Hf3ZrSe8, 2D sheet by DFT (PBE) => a 7.555 angstrom, avg. NN distance rNN 2.686 angstrom, vertical distance between the top and bottom atoms 3.152 angstrom, minimum distance from Hf to its nearest neighbors 2.684 angstrom, maximum first-shell bond length around hafnium 2.688 angstrom